DFT results

At the r²SCAN level, Sr5Ge3 in I4/mcm shows a net magnetic moment μ of 0.00 μ_B/atom.

At the r2SCAN+rVV10 level, Cs2SnSe3 in C2/m shows a shear modulus G of 5 GPa and an elastic modulus (E) of 14 GPa.

According to DD-r2SCANH with spin-orbit coupling, ordered Ba0.4Sr0.4Ca0.2TiO3 in Pm, #6 has a difference between the lowest direct and fundamental band gaps (E_dir − Eg) in DD-r2SCANH of 0.37 eV.

At the HSE level, Ba5Nb3O13 in P63/m shows a calculated Eg (direct) of 3.49 eV.

At the HSEsol level, CsTe4 in P21/c, #14 shows an average volume per atom of 39.8 Å3/atom.

According to r2SCAN+U, Mg3Ga2Se6 in R3, #146 has a net magnetic moment μ of 0.00 μ_B/atom.

According to r²SCAN, Ba3In2O6 in I4/mmm has a shear modulus G of 42 GPa and an elastic modulus (E) of 110 GPa.

According to r²SCAN, ZrNbSn in I4/mmm has an average volume per atom of 21.2 Å3/atom.

According to DD-r2SCANH with spin-orbit coupling, Y2Ti3O9 in Pnma has a difference between the lowest direct and fundamental band gaps (E_dir − Eg) in DD-r2SCANH of 0.03 eV.

At the linear response in PBEsol level, In3SiO6 in R-3, #148 shows an electron-phonon coupling constant λ of 0.55.

According to r2SCAN+rVV10, Li2GeS3 in Cc, #9 has a calculated density of 2.53 g/cm³, a ΔE vs. competing phases of -19 meV/atom and an E_coh per atom of 3.78 eV atom⁻¹.

According to r²SCAN, 6H-SiC in P63mc (temperature: 300, grain: 1) has a maximum directional lattice thermal conductivity at 300 K from the Boltzmann transport equation with r2SCAN of 420.68 W/(m K), a κL (avg., isotopically pure, 300 K, r2SCAN-BTE) of 416.98 W/(m K), a four-phonon scattering rate of heat-carrying phonons normalized to their total rate at 300 K (Boltzmann equation, r2SCAN functional) of 1.1 %, a phonon MFP at 50% of cumulative κL at 300 K from the Boltzmann transport equation with r2SCAN of 641.9 nm, a κL along a at 300 K (BTE, r2SCAN) of 420.68 W/(m K) and a κ_lat,b (300 K, BTE, r2SCAN) of 420.68 W/(m K). In experiments on SiC (P63mc), the thermal conductivity is 490 W/(m K) (6H, single crystal, in the basal plane, 300 K, high purity).